Calculated properties

Formula, Space group, Method, Result
OsSi4As3P, "P1, #1", r²SCAN, net magnetic moment 0.0 μB per atom
Sn4AuCs5, "P-4m2, #115", r²SCAN, calculated band gap 0.6 eV